{"compound": "wurtzite AlN doped with 41.7% Y on the cation sites", "system": "no applied stress, one SQS realization with cell contents Al₂₈Y₂₀N₄₈, uniformly poled (one domain)", "method": "LDA", "remark": "not checked against measurements", "C11 [GPa]": 232, "C12 [GPa]": 131, "C13 [GPa]": 127, "C33 [GPa]": 187, "C44 [GPa]": 70}
{"compound": "wurtzite ZnO with Mg on 50% of the cation sites", "system": "(0001) film at +2% biaxial strain, one quasi-random Zn24Mg24O48 cell, single domain", "method": "r²SCAN", "remark": "not checked against measurements", "C11 [GPa]": 197, "C12 [GPa]": 107, "C13 [GPa]": 102, "C33 [GPa]": 129, "C44 [GPa]": 54}
{"compound": "(Mg, Zr)-codoped w-AlN with Mg on 16.7% and Zr on 16.7% of cation sites", "system": "no applied stress, one SQS realization with cell contents Al₃₂Mg₈Zr₈N₄₈, uniformly poled (one domain)", "method": "PBEsol", "remark": "not checked against measurements", "C11 [GPa]": 286, "C12 [GPa]": 136, "C13 [GPa]": 119, "C33 [GPa]": 208, "C44 [GPa]": 90}
{"compound": "wurtzite GaN doped with 33.3% Gd on the cation sites", "system": "(0001)-oriented film at -3% biaxial strain, single Ga₃₂Gd₁₆N₄₈ special quasirandom structure, monodomain", "method": "LDA", "remark": "not checked against measurements", "C11 [GPa]": 221, "C12 [GPa]": 125, "C13 [GPa]": 127, "C33 [GPa]": 276, "C44 [GPa]": 36}
{"compound": "wurtzite Zn0.67Mg0.33O with Al on 8.33% of the cation sites and compensating vacancies on 4.17% of the cation sites", "system": "stress-free, one quasi-random Zn26Mg16Al4O48 cell, single domain", "method": "PBEsol", "remark": "not checked against measurements", "C11 [GPa]": 188, "C12 [GPa]": 106, "C13 [GPa]": 94, "C33 [GPa]": 148, "C44 [GPa]": 39}
{"compound": "polar orthorhombic Hf₀.₅Zr₀.₅O₂ (space group 29) with cation-site Ga at 6.25% and compensating O vacancies on 1.56% of the O sublattice", "system": "single-domain (111) epitaxial film at +1% in-plane biaxial strain, single Hf₁₅Zr₁₅Ga₂O₆₃ SQS, 1 ∥ long axis, 3 ∥ polarization defined relative to the fluorite phase", "method": "r²SCAN", "remark": "not checked against measurements", "C11 [GPa]": 283, "C22 [GPa]": 372, "C33 [GPa]": 385, "C23 [GPa]": 124, "C13 [GPa]": 81, "C12 [GPa]": 104}
{"compound": "(Ca, Hf)-codoped w-AlN with Ca on 8.33% and Hf on 8.33% of cation sites", "system": "(0001)-oriented film at -3% biaxial strain, single Al₄₀Ca₄Hf₄N₄₈ special quasirandom structure, monodomain", "method": "r²SCAN", "remark": "not checked against measurements", "C11 [GPa]": 368, "C12 [GPa]": 168, "C13 [GPa]": 122, "C33 [GPa]": 363, "C44 [GPa]": 85}
{"compound": "(Li, Hf)-codoped w-AlN with Li on 8.33% and Hf on 16.7% of cation sites", "system": "no applied stress, one SQS realization with cell contents Al₃₆Hf₈Li₄N₄₈, uniformly poled (one domain)", "method": "LDA", "remark": "not checked against measurements", "C11 [GPa]": 304, "C12 [GPa]": 134, "C13 [GPa]": 125, "C33 [GPa]": 217, "C44 [GPa]": 93}